DFT results

Task: estimate the HSE12s result for the (110) surface of HfZr3VN5 (space group I4mm) (4.5 Å film) (remark: not the ground state).
Answer: net spin moment 0.27 μ_B/atom

Task: estimate the PET-OMat-S (machine-learned potential) result for a Mg5SSe4(010) slab (space group Immm) (10.8 Å film).
Answer: surface energy per unit area 0.30 J m⁻²

Q: What does vdW-DF2 give for a (001)-oriented surface of Sr2NF (strontium nitride fluoride) (space group Fd-3m) (13.2 Å film) (remark: doubtful: it includes the strain energy of another functional's geometry)?
A: The surface energy per unit area is 0.53 J m⁻².

Task: estimate the HSE03 result for a Ca2Ni2Zn(100) slab (space group Immm) (4.1 Å film).
Answer: D(E) averaged from about 0.2 eV below to about 0.2 eV above E_F 0.329 states/eV per atom

Task: estimate the HSE06 hybrid DFT result for BaMgGa4 (space group P6/mmm).
Answer: D(E) averaged from about 0.4 eV below to about 0.4 eV above E_F 0.382 states/eV per atom

Q: What does r2SCAN+D3(BJ)+SOC give for Zr6AuSn2 (space group P31m)?
A: The D(E) averaged from about 0.4 eV below to about 0.4 eV above E_F is 0.889 states/eV per atom.

Q: What does HSE06 hybrid DFT give for a (010)-oriented slab of Fe2P2O7 (ferrous pyrophosphate) (about 12 Å thick, with Sn for the outermost Fe)?
A: The net spin moment is 0.48 μ_B/atom.

Task: estimate the r2SCAN+D3(BJ) result for In4Ga2AlAs7 (space group Cm).
Answer: computed highest occupied to lowest unoccupied eigenvalue gap 0.174 eV

Task: estimate the HSE06 hybrid DFT result for CdCo2F6 (space group P-31m).
Answer: formation energy per atom -2.48 eV/atom

Q: What does MACE-MPA-0 (machine-learned potential) give for Ba4AlInSn2As2 (space group Pm)?
A: The Hill-averaged shear modulus G_H is 12.10 GPa, the Young's modulus E in the Hill approximation is 30.83 GPa, the maximum phonon frequency at Γ (simulation cell) is 326.9 cm⁻¹, the formation energy referenced to the P21/m phases of Ba2AlSnAs and Ba2InSnAs is 1.861 meV per atom, the Hill-averaged Poisson ratio is 0.274 and the longitudinal wave velocity of the polycrystalline aggregate is 2.856 km s⁻¹.

Q: What does HISS give for a neutral tellurium-site vacancy (site 1 of 2) in Ge4SSeTe2 (space group R3m) (32-atom cell)?
A: The computed widest gap in the density of states around E_F is 0.716 eV and the computed highest occupied to lowest unoccupied eigenvalue gap is 0.716 eV.

Q: What does GGA-PBEsol give for an YCuP(110) slab (space group I4_1md) (6.9 Å film)?
A: The surface energy per unit area is 1.52 J m⁻².